Computed values

Formula; Symmetry; System; Method; Result
In₄ZnP₄S; R3m; phosphorus antisite on the sulfur site; the study of a defect (r2SCAN+rVV10, against HSE06's band edges); ΔEf of the defect at midgap under optimal growth conditions for its formation -0.17 eV
indium monosulfide; Pnnm; vanadium substituting for indium; the study of a defect (r2SCAN, against HSE06's band edges); ΔEf of the defect at midgap under optimal growth conditions for its formation 1.71 eV
rhombohedral AlBiO₃; R3c; antimony substituting for aluminum; the study of a defect (r2SCAN, against HSE06's band edges, with one trapped carrier's self-interaction removed); ΔEf of the defect at midgap under optimal growth conditions for its formation 0.04 eV
ZrCa₂O₄; Pbam; sodium interstitial defect; the study of a defect (r2SCAN, against HSE06's band edges, with one trapped carrier's self-interaction removed); "ΔEf of the defect at midgap under optimal growth conditions for its formation 0.65 eV; interstitial formation energy at mid-gap (elemental reference) 0.65 eV"
HgRb₆Se₄; P6₃mc; arsenic substituting for selenium; the study of a defect (r2SCAN+rVV10, against HSE06's band edges); ΔEf of the defect at midgap under optimal growth conditions for its formation 1.26 eV
La₃Sb₅O₁₂; I4̄3m; iron substituting for antimony; the study of a defect (r2SCAN, against HSE06's band edges); ΔEf of the defect at midgap under optimal growth conditions for its formation 1.02 eV
Be₂CdSe₃; Fdd2; hydrogen interstitial defect; the study of a defect (r2SCAN, against HSE06's band edges); ΔEf of the defect at midgap under optimal growth conditions for its formation 2.00 eV
CaLiSb; Pnma; hydrogen interstitial defect; the study of a defect (r2SCAN+rVV10, against HSE06's band edges); ΔEf of the defect at midgap under optimal growth conditions for its formation 0.96 eV
Mg9Si5; P63/m; interstitial Mg; the study of a defect (r2SCAN, against HSE06's band edges); "ΔEf of the defect at midgap under optimal growth conditions for its formation 2.33 eV; interstitial formation energy at mid-gap (elemental reference) 2.03 eV"
CdZnSn2Sb4; I-4; interstitial Co; the study of a defect (r2SCAN+rVV10, against HSE06's band edges); "ΔEf of the defect at midgap under optimal growth conditions for its formation 2.27 eV; interstitial formation energy at mid-gap (elemental reference) 1.81 eV"
AgZnInSe3; Cm; interstitial Ag; the study of a defect (r2SCAN+rVV10, against HSE06's band edges); "ΔEf of the defect at midgap under optimal growth conditions for its formation 0.93 eV; interstitial formation energy at mid-gap (elemental reference) 0.93 eV"
zinc-blende InSb; F-43m; interstitial As; the study of a defect (r2SCAN, against HSE06's band edges); "ΔEf of the defect at midgap under optimal growth conditions for its formation 2.03 eV; interstitial formation energy at mid-gap (elemental reference) 1.74 eV"
Zr₃O₃N₂; Cmcm; nickel substituting for zirconium; the study of a defect (r2SCAN, against HSE06's band edges); ΔEf of the defect at midgap under optimal growth conditions for its formation 4.88 eV
CdCu₂GeSe₂S₂; C2; silver substituting for cadmium; the study of a defect (r2SCAN, against HSE06's band edges); ΔEf of the defect at midgap under optimal growth conditions for its formation 0.19 eV
tin monoxide; Pmn2₁; indium substituting for tin; the study of a defect (r2SCAN+rVV10, against HSE06's band edges, with one trapped carrier's self-interaction removed); ΔEf of the defect at midgap under optimal growth conditions for its formation 0.92 eV
SnTi₂O₆; P3̄1m; copper substituting for titanium; the study of a defect (r2SCAN, against HSE06's band edges); ΔEf of the defect at midgap under optimal growth conditions for its formation 1.70 eV